First-principles data

LDA (VWN) predicts that MgZnO2 in No. 123 (+1% uniaxial strain parallel to [100]) has a m_e* of 0.25 mₑ.